Relaxed structures from a DFT study of an O vacancy near the interface of amorphous SiO2 on β-Ga2O3(-201)

They can include metastable forms and reference structures, such as a clean host or a free molecule. Learned potentials proposed many of the starting structures, and made any amorphous part.

A reaction's end (Ga60H2O155Si33), relaxed in r2SCAN:
250
Lattice="10.5862 0 0 0.3246 10.5813 0 0 0 27.0751" pbc="T T T"
Ga 7.997 0.596 0.35
Ga 4.108 6.834 0.294
Ga 10.269 2.895 0.619
Ga 1.768 4.762 0.673
O 9.785 1.113 0.821
O 3.521 5.164 0.844
O 5.831 7.173 0.9
O 8.053 9.398 0.879
O 8.978 6.541 1.038
O 1.43 3.031 1.113
O 2.073 0.329 1.211
O 10.765 8.887 1.247
Ga 6.383 8.841 1.306
O 6.946 1.639 1.4
O 3.045 7.995 1.372
O 4.119 2.38 1.474
O 6.3 4.478 1.453
O 5.142 10.112 1.515
O 9.078 3.863 1.563
O 0.844 5.972 1.679
Ga 4.564 4.087 2.214
Ga 9.046 8.458 2.249
Ga 0.156 0.083 2.254
Ga 5.322 1.214 2.332
Ga 7.447 3.238 2.288
Ga 6.594 6.106 2.324
Ga 2.476 2.094 2.399
Ga 1.489 7.539 2.41
Ga 3.532 9.605 2.398
Ga 9.7 5.462 2.523
O 7.212 7.999 2.965
O 9.529 10.057 3.239
O 0.79 1.525 3.303
O 1.722 9.302 3.301
O 2.987 3.672 3.409
O 7.966 5.322 3.446
O 5.092 5.672 3.389
O 10.058 7.29 3.402
O 3.485 0.738 3.454
O 5.784 2.874 3.452
O 6.366 0.098 3.628
O 8.531 2.285 3.634
O 0.138 4.384 3.728
O 4.54 8.537 3.674
O 2.323 6.534 3.789
Ga 8.037 0.61 4.14
Ga 10.224 2.687 4.18
Ga 1.85 4.814 4.235
Ga 6.206 9.037 4.245
Ga 4.054 6.866 4.255
Ga 1.569 9.391 5.179
Ga 3.42 0.929 5.295
Ga 5.595 3.087 5.262
Ga 7.779 5.225 5.292
Ga 9.949 7.312 5.267
O 0.08 0.019 5.919
O 5.096 1.407 5.858
O 7.287 3.553 5.857
O 9.472 5.652 5.884
O 1.037 7.766 5.863
O 3.215 9.836 5.856
O 7.905 0.727 6.02
O 6.592 6.421 6.028
O 8.731 8.503 5.966
O 2.275 2.14 6.089
O 10.089 2.811 6.056
O 4.44 4.248 6.106
O 1.675 4.91 6.105
O 3.858 7.018 6.098
O 6.019 9.164 6.07
Ga 9.41 10.035 6.939
Ga 0.704 1.544 6.994
Ga 6.089 0.368 7.105
Ga 8.305 2.458 7.081
Ga 10.502 4.56 7.113
Ga 5.064 5.79 7.109
Ga 2.086 6.638 7.066
Ga 7.209 7.929 7.109
Ga 4.268 8.793 7.084
Ga 2.891 3.668 7.154
O 9.594 1.131 7.999
O 7.621 9.694 8.042
O 6.766 1.885 8.125
O 8.933 3.982 8.134
O 3.261 5.414 8.13
O 0.525 6.116 8.149
O 5.449 7.554 8.093
O 2.742 8.147 8.108
O 4.824 10.365 8.101
O 1.075 3.326 8.166
O 10.425 8.992 8.246
O 6.108 4.742 8.341
O 8.258 6.839 8.307
O 1.647 0.493 8.369
O 3.917 2.617 8.409
Ga 1.595 9.306 8.822
Ga 7.782 5.18 8.948
Ga 9.93 7.324 8.874
Ga 3.371 0.951 9.018
Ga 5.609 3.073 8.964
Ga 10.097 0.636 9.692
H 8.598 2.841 9.865
Ga 7.367 9.911 9.895
Ga 0.844 3.508 10.04
Ga 3.069 5.572 9.985
Ga 5.22 7.702 9.959
H 8.314 2.449 10.437
O 6.938 8.174 10.363
O 4.764 5.998 10.482
O 9.04 10.352 10.467
O 2.543 3.938 10.626
O 1.033 9.74 10.557
O 5.824 0.397 10.709
O 0.361 1.874 10.683
O 1.955 6.902 10.715
O 9.754 7.437 10.737
O 4.086 8.933 10.686
O 3.096 1.189 10.822
O 5.696 3.275 10.818
O 7.634 5.291 10.826
O 10.261 4.706 10.904
Ga 0.446 6.269 11.682
Ga 7.861 7.198 11.66
Ga 10.066 9.252 11.737
Ga 5.712 4.964 11.845
Ga 2.669 8.354 11.82
Ga 6.411 1.81 11.9
Ga 1.331 0.777 12.043
Ga 3.485 2.807 12.015
Ga 4.6 10.486 11.953
Ga 8.704 4.418 12.171
O 8.463 8.788 12.545
O 6.273 6.601 12.586
O 10.165 0.274 12.703
O 2.819 10.019 12.651
O 4.758 1.609 12.768
O 4.148 4.424 12.825
O 0.685 7.96 12.824
Ga 8.643 1.377 12.921
O 1.895 2.33 12.996
O 1.349 5.164 12.952
O 8.958 6.131 13.016
O 3.578 7.256 13.024
O 9.572 3.079 13.134
O 6.998 4.011 13.21
O 5.644 9.421 13.225
Ga 3.019 5.648 13.628
Ga 0.7 3.544 13.673
Ga 5.29 7.675 13.741
Ga 7.384 9.498 13.869
O 7.629 0.54 14.376
Si 8.441 6.677 14.54
Si 0.616 7.959 14.485
O 7.288 7.81 14.646
Si 7.046 3.996 14.887
O 1.609 6.781 15
O 1.119 9.392 14.96
O 9.774 7.453 15.074
O 7.928 5.332 15.281
O 0.641 4.18 15.387
O 4.71 7.282 15.412
O 7.714 2.665 15.467
O 5.535 4.129 15.508
O 3.084 5.09 15.649
O 9.526 0.375 15.742
Si 1.444 5.442 15.942
Si 8.077 1.13 16.069
Si 0.695 10.409 16.165
O 1.394 1.065 16.396
Si 4.216 4.122 16.426
O 3.384 2.75 16.481
O 6.855 0.235 16.78
Si 4.829 8.053 16.79
O 3.945 9.434 16.896
O 6.378 8.406 17.153
Si 2.285 1.98 17.391
O 0.901 5.92 17.352
O 0.712 9.419 17.436
O 8.709 1.698 17.522
O 4.488 4.615 17.943
Si 6.816 9.748 17.949
O 4.213 7.162 18.013
O 8.029 4.171 18.135
O 1.398 2.964 18.33
O 3.161 1.083 18.392
Si 3.905 10.116 18.384
Si 8.367 2.687 18.693
O 9.138 6.434 18.71
Si 4.864 5.942 18.831
Si 10.754 6.253 18.769
O 6.463 6.164 18.855
O 8.09 9.477 18.93
O 5.472 10.079 18.864
Si 1.103 9.143 18.971
Si 7.888 5.464 19.092
O 2.682 9.415 19.22
O 0.823 7.597 19.338
O 7.028 2.208 19.507
O 9.682 2.767 19.661
Si 0.581 3.399 19.677
O 0.505 5.013 19.724
O 10.626 10.06 19.807
Si 9.058 9.785 20.195
O 4.276 5.91 20.334
O 7.913 4.965 20.631
O 8.132 0.449 21.012
Si 6.958 1.546 20.987
O 1.303 3.016 21.059
O 5.514 0.868 21.288
O 9.122 8.558 21.264
O 3.33 10.263 21.726
Si 4.375 5.562 21.926
O 7.347 2.71 22.042
Si 7.297 4.328 21.989
Si 4.145 0.814 22.144
O 3.513 2.28 22.103
O 5.726 4.696 22.136
Si 2.299 3.311 22.294
O 3.004 4.767 22.303
O 0.887 8.779 22.528
Si 9.819 8.656 22.726
Si 2.167 9.767 22.805
O 4.494 6.843 22.92
O 8.247 4.903 23.16
O 1.184 0.573 23.284
O 9.301 7.347 23.539
O 9.272 10.008 23.462
O 4.529 0.535 23.694
O 1.472 3.082 23.7
O 3.057 9.184 24.021
Si 8.259 6.216 24.099
O 6.723 6.636 24.243
Si 0.924 1.712 24.373
Si 5.212 7.175 24.364
O 5.521 8.761 24.622
Si 4.399 9.895 24.629
O 9.931 1.595 24.732
Si 8.994 0.238 24.858
O 7.676 0.719 25.634
O 8.718 5.802 25.581
O 4.278 6.675 25.574
O 1.673 1.421 25.8
O 9.919 9.688 25.881
O 4.085 10.457 26.12
O 0.241 7.221 26.291
O 1.801 9.37 26.32
Si 2.261 0.163 26.651
O 10.713 4.629 26.693
Si 9.786 6.037 26.74
Si 0.368 8.775 26.668

A reaction's end (Ga60H2O155Si33), relaxed in r2SCAN:
250
Lattice="10.5862 0 0 0.3246 10.5813 0 0 0 27.0751" pbc="T T T"
Ga 4.101 6.852 0.305
Ga 7.997 0.605 0.361
Ga 10.268 2.9 0.639
Ga 1.764 4.773 0.685
O 9.786 1.117 0.826
O 3.517 5.177 0.841
O 5.826 7.188 0.903
O 8.049 9.406 0.885
O 8.968 6.543 1.042
O 1.435 3.035 1.109
O 2.074 0.33 1.207
Ga 6.377 8.854 1.325
O 10.765 8.889 1.254
O 6.944 1.652 1.402
O 3.037 8.009 1.385
O 4.119 2.393 1.474
O 6.296 4.49 1.459
O 5.134 10.126 1.518
O 9.073 3.872 1.57
O 0.837 5.988 1.682
Ga 4.56 4.101 2.217
Ga 0.159 0.086 2.265
Ga 5.319 1.225 2.336
Ga 7.445 3.248 2.3
Ga 6.587 6.118 2.33
Ga 9.039 8.467 2.258
Ga 2.478 2.105 2.402
Ga 1.481 7.553 2.429
Ga 3.527 9.618 2.415
Ga 9.696 5.473 2.533
O 7.208 8.01 2.973
O 9.53 10.062 3.246
O 0.792 1.533 3.301
O 1.712 9.321 3.321
O 2.983 3.687 3.407
O 7.959 5.328 3.448
O 5.083 5.688 3.394
O 10.049 7.299 3.407
O 3.484 0.754 3.457
O 5.784 2.884 3.453
O 6.366 0.106 3.627
O 8.535 2.287 3.643
O 0.138 4.389 3.726
O 4.542 8.546 3.674
O 2.322 6.544 3.792
Ga 8.038 0.611 4.153
Ga 10.232 2.691 4.19
Ga 1.846 4.827 4.242
Ga 4.047 6.883 4.27
Ga 6.201 9.051 4.258
Ga 1.549 9.428 5.214
Ga 3.403 0.953 5.301
Ga 5.59 3.097 5.26
Ga 7.775 5.241 5.294
Ga 9.938 7.34 5.276
O 3.219 9.851 5.843
O 5.085 1.423 5.865
O 7.28 3.567 5.854
O 9.467 5.672 5.88
O 1.029 7.783 5.858
O 0.062 0.046 5.982
O 7.888 0.723 6.026
O 6.581 6.437 6.019
O 8.725 8.526 5.985
O 2.255 2.163 6.087
O 10.099 2.829 6.057
O 4.44 4.268 6.096
O 1.675 4.933 6.108
O 3.843 7.045 6.113
O 6.013 9.177 6.08
Ga 8.314 2.469 7.048
Ga 9.398 10.061 7.016
Ga 6.094 0.367 7.094
Ga 0.693 1.568 7.074
Ga 2.885 3.687 7.128
Ga 10.505 4.57 7.1
Ga 5.054 5.813 7.102
Ga 2.074 6.689 7.096
Ga 7.203 7.939 7.102
Ga 4.225 8.819 7.121
O 9.525 1.207 8.032
O 6.771 1.885 8.123
O 8.945 3.988 8.121
O 3.265 5.43 8.126
O 0.525 6.106 8.146
O 5.437 7.566 8.096
O 2.674 8.224 8.124
O 7.614 9.693 8.064
O 4.854 10.372 8.113
O 1.086 3.338 8.17
O 1.711 0.508 8.32
O 6.11 4.758 8.329
O 8.243 6.836 8.308
O 10.399 8.979 8.259
O 3.915 2.64 8.397
Ga 9.928 7.31 8.845
Ga 5.615 3.085 8.909
Ga 7.795 5.161 8.931
Ga 1.498 9.424 8.863
Ga 3.384 0.962 8.98
Ga 9.32 1.421 9.881
Ga 7.406 9.852 9.922
Ga 0.902 3.44 10.048
Ga 3.097 5.535 9.975
Ga 5.243 7.681 9.955
H 8.395 2.597 10.351
O 6.966 8.128 10.388
O 9.103 10.336 10.412
O 4.795 5.972 10.471
O 0.406 1.766 10.576
O 2.59 3.893 10.627
O 1.983 6.797 10.733
O 9.774 7.377 10.716
O 4.149 8.915 10.704
O 1.264 9.472 10.706
O 5.882 0.355 10.759
O 3.138 1.161 10.8
O 5.707 3.265 10.781
O 7.664 5.244 10.819
O 10.312 4.605 10.975
Ga 7.926 7.135 11.645
Ga 10.134 9.24 11.612
Ga 0.469 6.229 11.688
Ga 2.627 8.386 11.735
Ga 5.743 4.955 11.803
Ga 1.415 0.697 11.88
Ga 6.302 1.835 11.853
Ga 3.477 2.792 12.018
Ga 4.621 10.432 11.962
Ga 8.748 4.295 12.127
H 7.793 1.547 12.273
O 8.548 8.757 12.51
O 6.32 6.55 12.602
O 10.309 0.174 12.681
O 2.894 10.017 12.689
O 4.747 1.596 12.79
O 4.192 4.405 12.811
O 0.685 7.9 12.831
O 1.893 2.284 12.941
O 1.393 5.149 12.978
O 8.989 6.041 12.997
O 3.586 7.272 12.976
O 9.631 3.005 13.239
O 7.035 3.891 13.163
O 5.691 9.396 13.225
Ga 9.129 1.218 13.552
Ga 3.069 5.658 13.575
Ga 0.784 3.53 13.674
Ga 5.287 7.653 13.692
Ga 7.431 9.415 13.806
O 7.644 0.44 14.441
Si 8.472 6.611 14.507
Si 0.615 7.931 14.47
O 7.339 7.758 14.625
Si 7.045 3.962 14.838
O 1.654 6.817 15.021
O 1.023 9.4 14.966
O 9.798 7.372 15.077
O 7.948 5.265 15.243
O 0.698 4.163 15.388
O 4.744 7.273 15.383
O 9.662 0.756 15.513
O 7.664 2.623 15.473
O 5.548 4.135 15.461
O 3.121 5.106 15.616
Si 1.486 5.45 15.912
Si 8.044 1.144 16.113
Si 0.712 10.518 16.092
O 1.497 1.071 16.362
Si 4.243 4.148 16.394
O 3.427 2.77 16.458
O 6.882 0.215 16.834
Si 4.847 8.049 16.757
O 3.965 9.435 16.849
O 6.396 8.393 17.136
O 0.929 5.895 17.327
Si 2.346 2.006 17.383
O 0.486 9.639 17.417
O 8.759 1.635 17.535
O 4.507 4.63 17.916
O 4.226 7.176 17.994
Si 6.808 9.707 17.983
O 8.002 4.11 18.113
O 1.433 2.961 18.324
Si 3.894 10.116 18.337
O 3.238 1.105 18.365
O 9.127 6.376 18.646
Si 8.39 2.648 18.697
Si 10.746 6.253 18.71
Si 4.867 5.952 18.817
O 6.469 6.146 18.846
Si 1.002 9.223 18.9
O 5.444 10.021 18.867
O 8.064 9.44 18.98
Si 7.883 5.418 19.062
O 2.59 9.473 19.094
O 0.745 7.661 19.197
O 7.06 2.143 19.5
O 9.714 2.777 19.635
Si 0.608 3.426 19.661
O 0.53 5.043 19.698
O 10.583 10.078 19.85
Si 9.028 9.759 20.248
O 4.267 5.923 20.317
O 7.929 4.927 20.603
Si 6.942 1.524 20.998
O 8.099 0.414 21.071
O 1.3 3.045 21.053
O 5.49 0.856 21.265
O 9.115 8.521 21.293
O 3.314 10.239 21.699
Si 4.376 5.569 21.913
O 7.326 2.706 22.032
Si 7.298 4.324 21.973
Si 4.122 0.799 22.124
O 3.499 2.268 22.067
O 5.731 4.707 22.098
Si 2.302 3.311 22.29
O 3.015 4.763 22.295
O 0.882 8.758 22.535
Si 9.819 8.632 22.755
Si 2.159 9.753 22.799
O 4.495 6.84 22.914
O 8.242 4.901 23.144
O 1.185 0.567 23.263
O 9.274 9.988 23.48
O 9.303 7.326 23.566
O 4.503 0.536 23.675
O 1.481 3.071 23.694
O 3.054 9.175 24.01
Si 8.251 6.196 24.113
O 6.715 6.618 24.248
Si 0.929 1.698 24.366
Si 5.21 7.178 24.363
O 5.53 8.767 24.583
Si 4.396 9.889 24.618
O 9.935 1.588 24.717
Si 8.998 0.236 24.869
O 7.681 0.724 25.64
O 8.708 5.772 25.59
O 4.273 6.705 25.578
O 1.681 1.399 25.786
O 9.928 9.697 25.895
O 4.089 10.439 26.112
O 10.806 7.222 26.288
O 1.806 9.353 26.321
Si 2.265 0.147 26.652
O 10.711 4.632 26.703
Si 9.776 6.032 26.75
Si 0.368 8.771 26.678

A reaction's end (Ga60O155Si33), relaxed in r2SCAN:
248
Lattice="10.5862 0 0 0.3246 10.5813 0 0 0 27.0751" pbc="T T T"
Ga 4.111 6.849 0.313
Ga 8.009 0.599 0.389
Ga 10.28 2.892 0.656
Ga 1.774 4.77 0.697
O 9.802 1.107 0.846
O 3.529 5.173 0.843
O 5.839 7.18 0.908
O 8.063 9.399 0.906
O 1.447 3.031 1.121
O 8.977 6.533 1.058
O 2.086 0.331 1.227
Ga 6.39 8.845 1.338
O 10.773 8.886 1.272
O 6.959 1.646 1.428
O 3.047 8.009 1.393
O 4.136 2.385 1.489
O 6.313 4.478 1.47
O 5.15 10.12 1.534
O 9.087 3.861 1.59
O 0.848 5.983 1.697
Ga 4.575 4.096 2.227
Ga 0.172 0.079 2.29
Ga 7.46 3.241 2.327
Ga 6.603 6.108 2.337
Ga 9.051 8.462 2.282
Ga 5.334 1.218 2.359
Ga 2.493 2.1 2.416
Ga 1.494 7.55 2.443
Ga 3.542 9.613 2.431
Ga 9.71 5.463 2.549
O 7.22 7.996 2.985
O 0.809 1.528 3.321
O 1.724 9.318 3.339
O 9.544 10.054 3.272
O 2.997 3.684 3.409
O 5.096 5.682 3.394
O 10.057 7.287 3.426
O 3.505 0.748 3.472
O 5.802 2.876 3.474
O 7.971 5.309 3.462
O 6.386 0.096 3.65
O 8.553 2.275 3.67
O 0.151 4.38 3.744
O 4.559 8.537 3.682
O 2.34 6.536 3.796
Ga 8.055 0.601 4.187
Ga 10.249 2.682 4.216
Ga 1.863 4.82 4.249
Ga 4.064 6.873 4.277
Ga 6.216 9.04 4.273
Ga 1.556 9.426 5.239
Ga 3.426 0.937 5.319
Ga 5.618 3.076 5.284
Ga 7.795 5.22 5.308
Ga 9.951 7.328 5.297
O 5.11 1.404 5.889
O 7.306 3.549 5.886
O 9.482 5.655 5.904
O 1.049 7.769 5.858
O 3.236 9.835 5.853
O 0.067 0.045 6.016
O 6.601 6.412 6.036
O 8.738 8.517 6.002
O 7.905 0.714 6.061
O 2.275 2.145 6.095
O 10.115 2.815 6.085
O 4.46 4.251 6.095
O 1.701 4.918 6.111
O 3.869 7.024 6.118
O 6.028 9.159 6.094
Ga 6.114 0.355 7.128
Ga 0.71 1.56 7.107
Ga 8.331 2.451 7.091
Ga 2.917 3.664 7.132
Ga 10.532 4.548 7.112
Ga 5.074 5.785 7.114
Ga 2.101 6.668 7.093
Ga 7.218 7.925 7.114
Ga 4.25 8.799 7.127
Ga 9.407 10.051 7.061
O 9.521 1.218 8.106
O 3.297 5.409 8.128
O 0.557 6.082 8.141
O 5.463 7.541 8.105
O 2.704 8.197 8.121
O 7.623 9.677 8.089
O 4.878 10.349 8.134
O 6.799 1.865 8.181
O 1.128 3.32 8.163
O 8.977 3.954 8.177
O 10.438 8.941 8.236
O 1.738 0.48 8.313
O 6.117 4.715 8.347
O 8.259 6.821 8.315
O 3.947 2.618 8.409
Ga 9.956 7.282 8.835
Ga 7.801 5.144 8.916
Ga 1.529 9.396 8.858
Ga 3.4 0.943 8.986
Ga 5.635 3.049 8.989
Ga 9.284 1.416 9.979
Ga 0.957 3.413 10.034
Ga 3.15 5.514 9.976
Ga 5.275 7.671 9.96
Ga 7.43 9.858 9.957
O 6.987 8.125 10.417
O 9.181 10.217 10.352
O 0.468 1.735 10.538
O 4.842 5.96 10.481
O 2.637 3.877 10.627
O 2.06 6.777 10.749
O 9.827 7.314 10.695
O 4.194 8.92 10.692
O 1.334 9.413 10.693
O 5.97 0.394 10.849
O 3.166 1.141 10.804
O 7.686 5.209 10.802
O 5.726 3.226 10.854
O 10.38 4.603 10.922
Ga 7.977 7.091 11.613
Ga 10.227 9.188 11.595
Ga 0.54 6.205 11.672
Ga 2.7 8.369 11.744
Ga 5.747 4.926 11.823
Ga 1.47 0.681 11.894
Ga 3.48 2.807 12.047
Ga 8.818 4.301 12.046
Ga 4.639 10.447 11.955
Ga 6.316 1.842 12.085
Ga 9.082 1.472 12.529
O 8.654 8.681 12.476
O 10.356 0.184 12.632
O 6.379 6.491 12.636
O 2.925 9.997 12.701
O 4.673 1.59 12.849
O 4.197 4.418 12.84
O 0.698 7.859 12.825
O 1.884 2.298 12.939
O 1.426 5.158 13.008
O 8.968 6.001 12.975
O 3.662 7.286 13.003
O 9.648 3.113 13.245
O 6.964 3.691 13.17
O 5.703 9.406 13.198
O 7.496 0.812 13.26
Ga 7.487 9.567 13.533
Ga 3.099 5.692 13.606
Ga 0.802 3.542 13.718
Ga 5.392 7.659 13.724
Si 8.389 6.608 14.452
Si 0.545 7.895 14.459
O 7.369 7.885 14.537
Si 6.969 3.868 14.839
O 0.856 9.396 14.924
O 1.647 6.866 15.058
O 9.763 7.247 15.064
O 7.77 5.266 15.163
O 0.681 4.203 15.424
O 4.815 7.233 15.398
O 7.634 2.55 15.521
O 5.47 3.968 15.496
O 9.187 0.328 15.643
O 3.108 5.141 15.635
Si 1.468 5.495 15.936
Si 0.441 10.436 16.082
O 1.077 1.161 16.282
Si 8.067 1.256 16.387
O 3.187 2.783 16.415
Si 4.143 4.08 16.398
Si 4.823 8.033 16.759
O 3.874 9.373 16.832
O 6.795 0.374 16.891
O 6.345 8.488 17.155
Si 2.059 2.005 17.284
O 0.921 5.927 17.367
O 0.512 9.537 17.416
O 8.869 1.713 17.706
O 4.443 4.564 17.921
O 4.206 7.135 17.981
Si 6.709 9.81 18.003
O 2.952 1.047 18.204
O 8.057 4.139 18.164
O 1.248 2.962 18.32
Si 3.769 10.111 18.286
Si 10.723 6.272 18.744
O 9.101 6.43 18.671
Si 4.831 5.9 18.797
O 6.433 6.121 18.784
O 5.32 10.148 18.828
Si 8.403 2.723 18.856
Si 0.974 9.201 18.927
O 7.96 9.55 19.013
Si 7.863 5.465 19.078
O 2.563 9.424 19.148
O 0.714 7.656 19.291
O 7.031 2.199 19.553
Si 0.573 3.45 19.723
O 0.487 5.063 19.738
O 10.532 10.103 19.814
O 9.667 2.832 19.854
O 4.274 5.889 20.316
Si 8.985 9.809 20.254
O 7.868 4.985 20.623
O 8.108 0.473 21.1
Si 6.928 1.559 21.052
O 1.359 3.065 21.058
O 5.491 0.864 21.298
O 9.079 8.57 21.298
O 3.305 10.28 21.715
Si 4.369 5.59 21.926
Si 7.281 4.362 22.007
O 3.527 2.306 22.115
O 7.313 2.744 22.076
Si 4.118 0.823 22.155
O 5.715 4.725 22.153
Si 2.318 3.338 22.324
O 3.007 4.799 22.331
O 0.867 8.797 22.523
Si 9.805 8.672 22.754
Si 2.15 9.78 22.808
O 4.499 6.876 22.908
O 8.254 4.935 23.153
O 1.177 0.591 23.282
O 9.27 10.023 23.492
O 9.3 7.362 23.566
O 4.498 0.551 23.703
O 1.478 3.091 23.715
O 3.044 9.193 24.016
Si 8.258 6.229 24.125
O 6.718 6.639 24.256
Si 0.932 1.717 24.393
Si 5.21 7.194 24.366
O 5.527 8.782 24.589
Si 4.388 9.897 24.634
O 9.941 1.602 24.757
Si 9.002 0.247 24.895
O 8.72 5.799 25.596
O 4.275 6.714 25.58
O 7.687 0.73 25.669
O 1.696 1.411 25.804
O 9.928 9.689 25.902
O 4.09 10.437 26.132
O 0.235 7.222 26.308
O 1.804 9.367 26.335
Si 2.269 0.154 26.673
O 10.716 4.629 26.714
Si 0.372 8.773 26.695
Si 9.788 6.033 26.765
